Q: What does HISS give for TiCoNiAl in F-43m (remark: doubtful)?
A: The total magnetic moment per atom is 0.50 μB per atom.

Q: What does rev-vdW-DF2 give for CrTe3Se8 in #164?
A: The total magnetic moment per atom is 0.17 μB per atom.

Task: estimate the HSE06 result for Mn2Hg2SeTe3 in #8.
Answer: total magnetic moment per atom 1.25 μB per atom

Q: What does LDA give for Mn2IrO4 in #74 (ordered, space group Imma, 62% unlike pairs) (remark: not the ground state)?
A: The total magnetic moment per atom is 1.03 μB per atom.